With r²SCAN+rVV10, we obtain for TiVO3 (R3c, No. 161) (remark: not the ground state) a volume of 10.3 Å³ per atom.
With DFT-r2SCAN, we obtain for TiWRhAl3 (Amm2, No. 38) a volume of 14.8 Å³ per atom.
Calculations on VPd2Pt (P4/mmm) with DFT (LDA) yield a lowest optical phonon at the zone centre (negative if imaginary) of 127.3 cm⁻¹.
With PET-OMat-S (machine-learned potential), we obtain for Mg2InN (R-3m) a shear modulus (Hill average) of 30.21 GPa, a Young's modulus (Hill average) of 78.03 GPa, an elastic constant C11 of 173.2 GPa, an elastic constant C12 of 61.82 GPa, an elastic constant C13 of 1.79 GPa and an elastic constant C33 of 115.1 GPa.
With r²SCAN+rVV10, we obtain for CaYPt2 (P4/mmm, No. 123) a formation energy of -1.13 eV per atom.
Calculations on CaZnGa2Al (I-4m2) (+3% biaxial strain in the (001) plane) with BLYP yield a density of states within about 0.2 eV of the Fermi level of 0.302 states/eV per atom and a mean in-plane stress, positive in tension of 2.458 GPa.
With DFT-PBEsol, we obtain for Mn2AuC (C2/m) a volume of 11.6 Å³ per atom.
With vdW-DF3-opt1, we obtain for TaRu3 (P63/mmc, No. 194) a calculated band gap of 0.00 eV.
With DFT-r2SCAN, we obtain for HfTaNbC3 (Imm2, No. 44) (uniaxial strain ε = -1.5% along [100]) a calculated band gap of 0.00 eV.
Calculations on W2AuPd3 (Pmm2) (+2.4% uniaxial strain along [001]) with DFT-HSE06 yield a volume of 15.3 Å³ per atom.
With MACE-MPA-0 (machine-learned potential), we obtain for MnGe4 (Im-3m, No. 229) a volume of 18.6 Å³ per atom.
Calculations on Y2SeS2 (C2/c, No. 15) with DFT-PBEsol (remark: doubtful) yield a hole mass (harmonic mean over directions) of 0.677 m_e.
With MS-PBEl, we obtain for Zr2MoAg (P4/mmm) a formation energy of -0.13 eV per atom.
Calculations on Hg4BeSe2Te3 (Imm2, No. 44) with DFT-PBEsol yield a formation energy of -0.19 eV per atom.
With EAM (force field), we obtain for MoNi3 (Pmmn, No. 59) (remark: doubtful: it relaxed to a cell whose proportions differ from the given one's by over 8%; without LO-TO splitting) a highest zone-center phonon frequency of 304 cm⁻¹.
Calculations on BaSrCa2O2Te2 (P3m1, No. 156) (biaxially strained by +1.2% in the (0001) plane) with r²SCAN+D4 yield a volume of 29.7 Å³ per atom.
With DFT-PBEsol, we obtain for HfTa2N (P4/nmm) a volume of 14.8 Å³ per atom.
Calculations on CrRh2 (P63/mmc, No. 194) with DFT-PBEsol yield a density of states within about 0.2 eV of the Fermi level of 0.795 states/eV per atom, a shear modulus (Hill average) of 155.2 GPa, a Young's modulus (Hill average) of 393.2 GPa, an elastic constant C11 of 549.3 GPa, an elastic constant C12 of 173.6 GPa and an elastic constant C13 of 139.2 GPa.
With DFT-HSE06, we obtain for HfPd2P2 (P-3m1, No. 164) a bulk modulus of 162 GPa.
With HISS+SOC, we obtain for Zr2CO (P4/mmm, No. 123) a volume of 12.3 Å³ per atom.
With PET-OMat-S (machine-learned potential), we obtain for HfRh2Ga (I4/mmm) a formation energy of -0.91 eV per atom.
Calculations on ordered Zr0.5Ti0.5W2 (F-43m, No. 216) with HISS yield a density of states within about 0.2 eV of the Fermi level of 0.259 states/eV per atom.
Calculations on Cs2Ca2AsBi (P4mm, No. 99) with vdW-DF (remark: doubtful) yield a hole mass (harmonic mean over directions) of 1.325 m_e.
With DFT-r2SCAN, we obtain for Ni4Ga4SiGe (C2/m, No. 12) a density of 7.648 g/cm³, a mean distance to the nearest neighbour of 2.390 Å, a lattice constant a of 11.97 Å, a lattice constant b of 3.959 Å, a lattice constant c of 6.880 Å and a β of the conventional cell of 125.1 °.